With CCSD(T)//ωB97X-D3(BJ), we obtain for the gas-phase electron-impact dissociative ionization BCl2(NSi2H6) + e⁻ → Cl⁺ + BCl(NSi2H6) + 2e⁻ (remark: not checked against measurements) a minimum energy thermochemically required for the reaction at 0 K of 18.00 eV. Calculations on a Ga atom (bonded to 4 O at 1.84 to 1.93 Å) in a-In–Ga–Zn–O with cation ratio In:Ga:Zn = 2:1:1 (defect-free, melt-quenched sample 6) with HSE06 on r²SCAN geometries (remark: such values missed their lab check; a learned potential made the glass) yield a ⁷¹Ga quadrupole coupling C_Q (eQV_zz/h) of 22.0 MHz.